First-principles data

compound; theory; remark; d_min(Zn–Ru), adsorbate Zn to surface Ru [Å]; d_min(Cl–Ru), adsorbate Cl to surface Ru [Å]; longest zinc-chlorine bond length in the adsorbate [Å]
ZnCl2 on Ru(0001); rev-vdW-DF2; some starts fell apart, so it may be short-lived; 2.57; 2.51; 2.38